First-principles data

IrSbSe [Pmn21] by DFT-PBEsol => incompressibility 141 GPa
CsK2I3 [P-3m1, #164] by DFT (LDA) => incompressibility 15 GPa